Calculated properties

With PW6B95-D3(BJ)//ωB97X-D3(BJ), we obtain for the gas-phase silylation IrCl(CO)3 + SiH2Cl2 → Ir(SiHCl2)(CO)3 + HCl (remark: not checked against measurements) a H(TS) − ΣH(isolated starting reactants) at 298 K for step 1 of 2 on the singlet path of 20.1 kJ mol⁻¹.
Calculations on the gas-phase conversion of Pt(CH3)2(CO)2 to Pt(SiH3)(CH3)(CO)2 via silylation by Si2H6 with release of SiH3CH3 with r²SCAN-D4//ωB97X-D3(BJ) (remark: not checked against measurements; a far lower saddle may exist) yield a H(TS) − ΣH(isolated starting reactants) at 298 K for step 1 of 2 on the singlet path of 82.9 kJ mol⁻¹.
Calculations on the protonolysis reaction MoO(NH2)2Cl2(g) + NH3(g) → MoO(NH2)3Cl(g) + HCl(g) with CCSD(T)//ωB97X-D3(BJ) (remark: the same calculation in ωB97M-V missed its lab check on activation energies; a lower saddle may exist; its basis overbinds saddles with such heavy atoms, so the barrier is probably too low) yield a H(TS) − ΣH(isolated starting reactants) at 298 K for step 1 of 2 on the singlet path of 45.8 kJ mol⁻¹.
Calculations on the gas-phase protolysis MoCp2Cl2 + HI → MoCpCl2I + CpH with ωB97M-V//ωB97X-D3(BJ) (remark: this method missed its lab check on activation energies) yield a H(TS) − H(separated reactants) at 298 K for triplet step 2 of 2 of 150.0 kJ mol⁻¹.
With ωB97M-V//ωB97X-D3(BJ), we obtain for the gas-phase reaction of (acac)Rh(cod) with SiH2Cl2 to form Rh(SiHCl2)(cod) and enolic acetylacetone (Hacac: acetylacetone (enol), acac: acetylacetonate, cod: 1,5-cyclooctadiene) (remark: not checked against measurements) a H(TS) − ΣH(isolated starting reactants) at 298 K for step 1 of 2 on the singlet path of 8.6 kJ mol⁻¹.
With r²SCAN-D4//ωB97X-D3(BJ), we obtain for the gas-phase ligand exchange Zr(N(CH3)2)4 + SiH2Cl2 → Zr(N(CH3)2)3Cl + SiH2ClN(CH3)2 (remark: not checked against measurements) a H(TS) − ΣH(isolated starting reactants) at 298 K for step 2 of 2 on the singlet path of -35.8 kJ mol⁻¹.
With ωB97M-V//ωB97X-D3(BJ), we obtain for the gas-phase ligand exchange MoO2I2 + TiCl4 → MoO2ClI + TiCl3I (remark: not checked against measurements) a H(TS) − ΣH(isolated starting reactants) at 298 K for step 1 of 2 on the singlet path of 16.3 kJ mol⁻¹.
With PBE0-D3(BJ)//ωB97X-D3(BJ), we obtain for the gas-phase ligand exchange Ti(CH3)2I2 + Al(CH3)3 → Ti(CH3)3I + Al(CH3)2I (remark: not checked against measurements; the saddle lies below the separated products; a lower saddle may exist; part of the path wasn't followed, so the barrier may be higher) an enthalpy barrier at 298 K for the singlet channel relative to the free reactants of 12.0 kJ mol⁻¹.
Calculations on the gas-phase ligand exchange Sc(Me-amd)Cp2 + BH3 → ScHCp2 + BH2N(C(CH3)(NCH3))(CH3) (Me-amd: N,N'-dimethylacetamidinate) with PBE0-D3(BJ)//ωB97X-D3(BJ) (remark: not checked against measurements) yield a H(TS) − ΣH(isolated starting reactants) at 298 K for step 2 of 2 on the singlet path of 39.9 kJ mol⁻¹.
Calculations on the protonolysis reaction Mo(CH2CHCH2)4(g) + HI(g) → Mo(CH2CHCH2)3I(g) + CH3CHCH2(g) with PW6B95-D3(BJ)//ωB97X-D3(BJ) (remark: the same calculation in ωB97M-V missed its lab check on activation energies) yield a H(TS) − ΣH(isolated starting reactants) at 298 K for step 1 of 2 on the singlet path of 48.6 kJ mol⁻¹.
Calculations on the gas-phase ligand exchange Co(acac)2 + AlH(CH3)2 → CoH(acac) + Al(acac)(CH3)2 (acac: acetylacetonate) with PBE0-D3(BJ)//ωB97X-D3(BJ) (remark: not checked against measurements) yield a transition-state enthalpy at 298 K relative to the separated reactants, quartet path, step 1 of 2 of -80.7 kJ mol⁻¹.
With ωB97M-V//ωB97X-D3(BJ), we obtain for the metathesis reaction Co(CH2CHCH2)(CO)3 + TiCl4 → CoCl(CO)3 + Ti(CH2CHCH2)Cl3 in the gas phase (remark: not checked against measurements) a H(TS) − H(separated reactants) at 298 K for triplet step 2 of 2 of 22.2 kJ mol⁻¹.